At the rev-vdW-DF2 level, AlH2(Me-amd) adsorbed on Co(0001) (Me-amd: N,N'-dimethylacetamidinate) shows a longest Al–H bond in the adsorbed species of 1.88 Å.
At the r2SCAN+rVV10 level, Al,Nb-codoped polar orthorhombic HfO2 (Pca2₁) with 6.25% Al and 6.25% Nb on the cation sites (0% biaxially strained (001) film, disorder represented by a single Hf28Al2Nb2O64 SQS, concerted polarization flip, polar and spacer layers exchanging roles) shows a cell volume per cation at the saddle point of 33.07 Å^3 and a theoretical Eg (at the transition state) of 3.6 eV.
At the PBEsol on r2SCAN+rVV10 geometries level, an isolated slab with 5 metal-atom layers built from bulk Fm-3m HfO2 in the (111) orientation (2 × (O → 2 F) per face per cell, cell area 44 Å²) (remark: not checked against measurements) shows a parent bulk phase energy with the monoclinic (P21/c) bulk set to zero of 203.4 meV per cation.
According to HSE06 on r2SCAN geometries, an Co atom inserted into amorphous Si4O5N2 (mean over the most stable site of each cell) (remark: not checked against measurements; a learned potential made the glass) has a double donor level (+2/+1) above Ev of 1.64 eV.
At the rev-vdW-DF2 on r2SCAN+rVV10 geometries level, lone niobium adatom on suspended monolayer 1H-WSe2 with one oxygen dopant replacing an Se atom of the upper face (remark: the same calculation in r2SCAN+rVV10 missed its lab check; the highest hop lies on one face, not in the crossing) shows an ETS − E_free atom for penetration through the sheet of -1.82 eV and an energy change from an adatom on the pristine sheet to the transition state for crossing the sheet of 0.16 eV.
According to optB88-vdW//rev-vdW-DF2, the reaction Ru(cymene)(chd)* + O* → Ru(cyclo[C(C(CH3)2)CHCHC(CH3)CHCH])(chd)* + OH* on Ru(0001) precovered with 5.0 O per nm² (1.59 nm² cell, chd: 1,3-cyclohexadiene, cymene: p-cymene) (remark: the same calculation in rev-vdW-DF2 missed its lab check on clean surfaces' barriers; the clean surface's cell may differ in width) has a change in apparent activation energy relative to the clean surface, both measured from the gas phase of 1.04 eV.
According to r2SCAN molecular dynamics, a recoiling Si atom in Si2N2O (sinoite structure, axes c < b < a, bonded to 3 N and 1 O, 200-atom cell at 0 K, kicked about 3° off the line of one of its bonds, towards that neighbour, 3° from pointing at a bonded neighbour, 97° from the c axis, on a line that passes 0.1 Å from the O atom 1.6 Å ahead) has a max. PKA displacement (E_PKA = 32.6 eV) of 1.00 Å and a max. PKA displacement (E_PKA = 35.7 eV) of 1.07 Å.
According to rev-vdW-DF2, (CH3)3CNH2 adsorbed on Rh(111) already carrying 7.9 CO adsorbates per square nanometre (lateral cell area: 1.01 nm²) (remark: this method missed its lab check on clean surfaces) has an Ead (negative = bound) of -1.74 eV and a change in E_ads with respect to the pristine surface (positive = less strongly bound) of -0.30 eV.
According to DFT (r2SCAN), an ordered alloy formed by replacing 1 out of every 16 Mo atoms with Ru in molybdenum (Mo) (No. 229) (uncharged Mo15Ru ordered cell, symmetry Pm-3m, pulled along [100] under uniaxial stress) has a length of the most stretched Mo–Mo bond at 0% tensile strain of 3.163 Å, a length of the most stretched Mo–Mo bond at 1% tensile strain of 3.196 Å, a length of the most stretched Mo–Mo bond at 2.5% tensile strain of 3.246 Å, a length of the most stretched Mo–Mo bond at 5% tensile strain of 3.329 Å, a length of the most stretched Mo–Mo bond at 7.5% tensile strain of 3.415 Å and a length of the most stretched Mo–Mo bond at 10% tensile strain of 3.503 Å.
According to DFT (r2SCAN), copper on the aluminum site (Cu(Al)) in ScAl (No. 221) (chemical potentials bounded by the elemental phases or spontaneous vacancy formation, competing compounds not considered) (remark: not checked against measurements) has a dissolution energy of Cu from bulk Cu (Sc-rich) of -0.58 eV and a dissolution energy of Cu from bulk Cu (Al-rich) of 0.40 eV.
At the r2SCAN+rVV10 level, a shorted capacitor of tetragonal (P4mm) BaTiO3 (001) on SrO-ended SrRuO3(001) and under Pt(001) (17 cation planes thick, ending in TiO2, cubic perovskite SrRuO3 and fcc Pt strained to fit the film, abrupt single-domain model, polarized away from the top interface, reached by spontaneous reversal from the opposite polarity, planes counted from the interface that the polarization points away from) (remark: not checked against measurements) shows a N(EF) in cation plane 1 of 0.093 per eV per cation, a N(EF) in cation plane 2 of 0.0086 per eV per cation, a N(EF) in cation plane 3 of 0.0075 per eV per cation, a N(EF) in cation plane 4 of 0.00019 per eV per cation, a N(EF) in cation plane 5 of 0.00038 per eV per cation and a N(EF) in cation plane 6 of 5.4e-06 per eV per cation.
At the HSE06 ΔSCF on r2SCAN geometries level, an O atom (of a hydroxyl; neighbours Ga at 1.85 Å (which has 5 O), Zn at 1.94 Å (4 O); H at 0.989 Å; 0.99 Å from the defect) at an O vacancy holding two H (charge +2; as one H on metal and a hydroxyl; the missing O was bonded to 3 Ga and 1 Zn; nearest metals Ga at 1.8 Å, Ga at 2.0 Å, Ga at 2.4 Å, Zn at 2.7 Å and Ga at 3.5 Å) in amorphous In-Ga-Zn-O (In:Ga:Zn = 1:4:1) (remark: a learned potential made the glass; without the cell's charged background, about 0.2 eV higher per unit of positive charge) shows an O 1s core-level binding energy shift relative to the O average in the defect-free film of 0.87 eV.
At the HSE06 on r2SCAN geometries level, an O atom (bonded to 2 In and 1 Ga; 2.68 Å from the defect) at an O vacancy holding one H (charge -1; as H on metal; the missing O was bonded to 1 In and 2 Ga; nearest metals Ga at 1.7 Å, In at 2.0 Å, Ga at 3.0 Å, Ga at 3.5 Å and Ga at 3.5 Å) in amorphous indium gallium oxide with an atomic In:Ga ratio of 1:1 (remark: such values missed their lab check; a learned potential made the glass; it may ionize in a larger cell; metals trap two of the electrons, and in HSE06 such forms are almost never as stable as charge +1; includes a lasting rearrangement of the glass) shows a ¹⁷O quadrupolar coupling constant C_Q of 4.97 MHz.
At the PW6B95-D3(BJ)//ωB97X-D3(BJ) level, the product complex of the gas-phase protolysis MoH2(EtCp)2 + N2H4 → MoH2(NH2NH)(EtCp) + EtCpH (singlet; EtCpH: 1-ethylcyclopentadiene) (remark: not checked against measurements) shows a H(298 K) − ΣH(free reactants, 298 K) of 94.0 kJ/mol.
According to harmonic transition-state theory on optB88-vdW//rev-vdW-DF2, the reaction Al(N(CH3)2)2(Cp)* → Al(N(CH3)2)(Cp)* + N(CH3)2* on Al/Cu-terminated θ-CuAl2(101) (remark: the same calculation in rev-vdW-DF2 missed its lab check on barriers) has a log10(k_rev/s⁻¹) at 300 °C, per site at unit coverages of 7.5 and a log10 γ at 300 °C, γ = reaction probability per gas-surface collision of 0.0.
At the HSE06 ΔSCF on r2SCAN+rVV10 geometries level, a surface N atom (bonded to 3 Si; 2.0 Å below the adsorbate-free surface's top heavy atom; N-Si 1.73 to 1.75 Å) beside intact adsorbed SiMe3(NMe2) on clean β-Si3N4(10-10) slab (coverage = 0.76/nm2) (remark: its lab check passed, but had no case like this; a bond of the surface opens) shows a N 1s binding energy (referenced to the vacuum level of the adsorbate-free surface, calibrated to one measured line) of 403.02 eV and a ΔBE(N 1s) vs. the substrate peak of -0.57 eV.
At the ωB97M(2)//PBE0-D3(BJ) level, gaseous IrCl3 (N2 bath gas at 100 Pa, reactant at 10 Pa) (remark: not checked against measurements; an entropy counts only the lowest spin's states; a ground state's spin is unsure) shows a log10 of the equilibrium monomer fraction at 100 °C, per formula unit of -10.5, a log10 of the equilibrium monomer fraction at 200 °C, per formula unit of -6.7, a log10 of the equilibrium monomer fraction at 300 °C, per formula unit of -4.2 and a log10 of the equilibrium monomer fraction at 400 °C, per formula unit of -2.5.
According to RPBE//r2SCAN+rVV10, the reaction CoCp(CO)2 → Co(C5H5)(CO)* + CO* (dissociative adsorption) on bare Al(111) (1.10 nm² cell) (remark: not checked against measurements) has an E_ads before reaction (negative = bound) of -0.07 eV, a reaction energy from separated reactants to product of 0.55 eV and an energy of reaction from isolated reactants to product, at the best site identified of 0.45 eV.
According to rev-vdW-DF2, the surface reaction Ir(CH2CHCH2)(CO)3_ads → Ir(CH2CHCH)(CO)3_ads + H_ads on single-crystal Ir(100) (remark: it probably has a faster way to split) has a carbon-hydrogen distance in the activated complex (bond being broken) of 1.45 Å, a rigid-slab imaginary frequency at the first-order saddle point, given as a positive number of 666 cm⁻¹, a Bader charge on the adsorbate in the transition state (net) of -0.46 e and a change in forward activation energy on including zero-point energy of -0.20 eV.
According to RPBE on r2SCAN geometries, Hf migration by the vacancy mechanism in AuAl2 (Fm-3m) (on Al's site, paired with a vacancy of Al) (remark: the same calculation in r2SCAN missed its lab check) has a Q at fixed vacancy concentration of 0.71 eV.
At the hybrid DFT (HSE06) level, the titanium-vacancy pair (Ti(Hf)–V(Si)) in hafnium silicate (HfSiO4) (No. 141) (charge -1, spin 1/2, about C2v symmetry, nucleus: Hf with 8 O at 2.10 to 2.26 Å, 4.78 Å from the atom with the most spin, mean of 2 alike) shows a spin-up minus spin-down electron count in the atom's Voronoi cell of -0.001 electrons and a d contribution to the site's PAW-sphere spin magnetisation of -0.001 electrons.
At the PBEsol ΔSCF on r2SCAN geometries level, Be on Si's site next to interstitial O in 4H-SiC (P63mc) (4H polytype, charge 0, on the Si site with 4 C at 1.89 to 1.90 Å, atom: C with 1 O at 1.58 Å and 3 Si at 1.86 to 2.00 Å, 1.6 Å from the defect) (remark: such values missed their lab check) shows a C 1s core-level shift relative to the same site in the perfect crystal of 1.80 eV and a C 1s XPS chemical shift vs. the mean of all carbon sites in the defect-free crystal of 1.82 eV.
At the DFT (PBEsol) level, the band of the antisymmetric Si-O stretch of O bonded to two Si (one mode per cell) at the reacting site after the step O-H* + SiMe3(OEt) → O-SiMe2(OEt)* + CH4 on (101)-oriented alpha-cristobalite SiO2 with 4.9 Q3 Si-OH surface sites per nm² (A_cell = 1.6 nm²) (remark: not checked against measurements; the product may have lower forms; rough, from few k-points) shows an infrared intensity per cell, sum of the two in-plane polarizations of 140 km/mol.
According to PBEsol + harmonic transition-state theory on rescaled r2SCAN geometries and vibrations, migration of the helium interstitial in cobalt disilicide (CoSi2) (No. 225) (pathway passes through substitutional He on the Co site, with the Co atom kicked out) (remark: not checked against measurements; one saddle of the network is mostly a move of host atoms, with an assumed prefactor) has a log₁₀ D (D in m²/s) at 100 °C of -38.9, a log₁₀ D (D in m²/s) at 400 °C of -24.0, a log₁₀ D (D in m²/s) at 800 °C of -17.1, an effective activation energy of diffusivity, −kB d(ln D)/d(1/T), at 400 °C of 2.47 eV and a base-10 logarithm of the Arrhenius prefactor for diffusion in m²/s at 400 °C of -5.5.
At the ωB97M-V//r2SCAN+rVV10 level, the etch reaction ZrF4(s) + iPrOH(g) → ZrF3(OiPr)(g) + HF(g) of bulk ZrF4 (C2/c) (remark: only r2SCAN+rVV10 has a lab check's verdict) shows an overall reaction energy per atom removed of 2.95 eV.
At the DFT (r2SCAN) level, a Ga atom (bonded to 4 O at 1.83 to 1.97 Å) in amorphous indium gallium oxide with an atomic In:Ga ratio of 1:5 (melt-quench model no. 7, without defects) (remark: such values missed their lab check; a learned potential made the glass; the sign means little, as η is near 1) shows a ⁷¹Ga NMR quadrupolar coupling parameter C_Q of 12.9 MHz and a quadrupole asymmetry parameter η of 0.93.
At the collision theory for hard spheres 5 Å across level, the vapor-phase ligand metathesis of RuHCl3 with AlH3 giving RuH2Cl2 and AlH2Cl (remark: not checked against measurements; no saddle was found, and the real rate may be far lower; needs a change of spin, so may be far slower; the pair may be trapped as a complex) shows a singlet-channel upper bound on log₁₀[k∞(100 °C)/(cm³ molecule⁻¹ s⁻¹)] of -9.4, a singlet-channel upper bound on log₁₀[k∞(200 °C)/(cm³ molecule⁻¹ s⁻¹)] of -9.3, a singlet-channel upper bound on log₁₀[k∞(300 °C)/(cm³ molecule⁻¹ s⁻¹)] of -9.3 and a singlet-channel upper bound on log₁₀[k∞(400 °C)/(cm³ molecule⁻¹ s⁻¹)] of -9.2.
According to rev-vdW-DF2, Zr in place of one Ti atom 2.2 Å below the TiN(100) surface has a vertical position of Zr above the clean surface's outermost atoms of -2.17 Å, a Zr offset from the lattice site of 0.04 Å, a shortest Zr–N distance of 2.18 Å, a shortest Zr–Ti distance of 2.96 Å, a Zr Bader charge of 1.84 e and a maximum host-atom displacement Δr_max of 0.11 Å.
According to r2SCAN with half a core hole, an O atom (neighbours Ga at 1.84 Å (which has 4 O), Ga at 1.86 Å (4 O), Zn at 1.99 Å (4 O)) in amorphous gallium zinc oxide with an atomic Ga:Zn ratio of 5:1 (defect-free, melt-quenched sample 4, broadened by 1 eV, energy scale aligned to the experimental peak of ZnO) (remark: not checked against measurements; a learned potential made the glass) has an oxygen K-edge photoabsorption cross section at peak 1 of 4 of 1.38 Mb, a X-ray absorption cross-section σ at the 2nd of 4 O K-edge peaks of 1.33 Mb, an O K-edge XAS peak height (absolute cross section, 3rd of 4 peaks) of 0.52 Mb and an O K-edge NEXAFS peak height (absolute cross section, 4th of 4 peaks) of 0.49 Mb.
According to ωB97M-V//r2SCAN+rVV10, the reaction Ba* + NH3(g) → Ba(NH3)* at a top Ba atom (originally bonded to 7 F) on BaF2(111) (A = 1.48 nm² per surface cell) (remark: not checked against measurements) has a reaction energy of the ligand's uptake of -0.46 eV.
At the HSE06-D3(BJ) on r2SCAN+rVV10 geometries level, one HF molecule on free-standing monolayer h-BN with a triangular 16-atom hole (ten B and six N) whose 12 rim atoms are replaced by O (the relaxed defect's two sides differ, and one is called the upper) (remark: r2SCAN+rVV10 missed its lab check on the few such cases measured; partly strain, at r2SCAN+rVV10's lattice constant) shows an upper-side well-to-transition-state barrier for passage through the sheet of 0.095 eV.
At the PBE0-D3(BJ)/SMD//B3LYP-D4 level, the reaction of HF with Zr(OH)3–OZr(OH)3 (model compound for ZrO2) that cleaves the Zr–O linkage in aqueous solution (extra explicit H2O: 2, etchant: 1 mol/L, path: alternative to lowest found, mechanism: metal binds incoming group first) (remark: this method missed its lab check; the metal has fewer neighbors than in many solids, so may react far more easily than its film; the metal may hold too few waters; ωB97M-V's barriers on metals are below measured ones; forms with a further bridge, which can be much lower, were left out) shows an overall free-energy barrier ΔG‡ (25 °C, largest climb from the reactants or any earlier minimum) of 43.6 kJ/mol.